First-principles data

RuF* on SiF-precovered Ru(0001), 7.9 SiF nm⁻², lateral cell area: 1.02 nm²; rev-vdW-DF2 (remark: the layer rearranges into a lower form than its reference; the search may have missed a lower arrangement of the layer); minimum Ru-Ru bond length between adsorbate and surface 2.45 Å; ruthenium–fluorine bond length in the adsorbate 1.89 Å